First-principles data

CdPo [F-43m]
functional: hybrid DFT (HSE06)
remark: without LO-TO splitting
highest phonon wavenumber at q = 0 (without LO–TO splitting): 119 1/cm

CoNi₂Ge [F4̄3m]
functional: SevenNet-0 (machine-learned potential)
remark: without LO-TO splitting
highest phonon wavenumber at q = 0 (without LO–TO splitting): 210 1/cm

InBa₄ [I4/m]
functional: PET-OMAD-S (machine-learned potential)
remark: without LO-TO splitting
highest phonon wavenumber at q = 0 (without LO–TO splitting): 92 1/cm

NiTa₄ [I4/m]
functional: DFT (PBEsol)
remark: without LO-TO splitting
highest phonon wavenumber at q = 0 (without LO–TO splitting): 186 1/cm

PdRuY [Imma]
functional: PET-OMat-S (machine-learned potential)
remark: without LO-TO splitting
highest phonon wavenumber at q = 0 (without LO–TO splitting): 256 1/cm

Hg₄Cd₂Se₃Te₃ [P3m1]
functional: Stillinger-Weber (force field)
remark: without LO-TO splitting
highest phonon wavenumber at q = 0 (without LO–TO splitting): 240 1/cm

EuCo4P3 [P4/mmm]
functional: SevenNet-0 (machine-learned potential)
remark: without LO-TO splitting
highest phonon wavenumber at q = 0 (without LO–TO splitting): 371 1/cm

Al₄P₃Bi [I4̄2m]
functional: PET-OMAD-S (machine-learned potential)
remark: without LO-TO splitting
highest phonon wavenumber at q = 0 (without LO–TO splitting): 422 1/cm

Co₂FeHf₃ [P3̄m1]
functional: MACE-MPA-0 (machine-learned potential)
remark: without LO-TO splitting
highest phonon wavenumber at q = 0 (without LO–TO splitting): 166 1/cm

Y3ScGeBiSe2 [Pm]
functional: hybrid DFT (HSE06)
remark: without LO-TO splitting
highest phonon wavenumber at q = 0 (without LO–TO splitting): 228 1/cm

UV2 [Fd-3m], +4.5% uniaxial strain along [001], other dimensions held
functional: DFT (r2SCAN)
remark: without LO-TO splitting
highest phonon wavenumber at q = 0 (without LO–TO splitting): 297 1/cm

GaRhLi₂ [F4̄3m], +2.4% isotropic strain within the (001) plane
functional: DFT (r2SCAN)
remark: without LO-TO splitting
highest phonon wavenumber at q = 0 (without LO–TO splitting): 428 1/cm

AgLi₅O₄ [C2/m]
functional: SevenNet-l3i5 (machine-learned potential)
remark: without LO-TO splitting
highest phonon wavenumber at q = 0 (without LO–TO splitting): 602 1/cm

AlMo₂Ti₃ [P4/mmm]
functional: DFT (PBEsol)
remark: without LO-TO splitting
highest phonon wavenumber at q = 0 (without LO–TO splitting): 317 1/cm

Pb₄CdSe₅ [I4/mmm]
functional: DFT (r2SCAN)
remark: without LO-TO splitting
highest phonon wavenumber at q = 0 (without LO–TO splitting): 176 1/cm

L12 Pd₃Ti, -2.4% isotropic strain within the (111) plane
functional: DFT-LDA
remark: without LO-TO splitting
highest phonon wavenumber at q = 0 (without LO–TO splitting): 266 1/cm